First-principles data

crystal, case, theory, remark, "infrared intensity (per cell, field normal to the surface) [km/mol]"
α-cristobalite SiO₂(101) surface with 4.9 single silanol groups per nm², "band of the O-H stretch of weakly hydrogen-bonded OH bonded to Si (one mode per cell) at the reacting site after the step O-H* + HfCp(NMe2)3 → O-Hf(C5H5)(NMe2)2* + HNMe2, cell covering 1.6 square nanometres", GGA-PBEsol, not checked against measurements; the product may have lower forms, 0.1
chlorine-terminated Si(110) surface, "band of the Si-Cl stretch of Cl bonded to Si (one mode per cell) at the reacting site before the step H(g) + Cl* → HCl(g) (at a surface Si atom), cell covering 1.3 square nanometres", r2SCAN+rVV10, "not checked against measurements; this method's intensities are noisy on Si and Ge, and weak ones by twofold or more", 6.8
(0001) surface of β-Si₃N₄ bearing 6.0 NH₂ and 6.0 NH per square nanometer, "band of the C-H stretch of CH2 bonded to C and N (the higher in wavenumber of 2 such; 2 modes per cell) at the reacting site after the step N-H* + Hf(NEtMe)4 → N-Hf(NEtMe)3* + HNEtMe, cell covering 1.5 square nanometres", GGA-PBEsol, not checked against measurements; the product may have lower forms, 4.9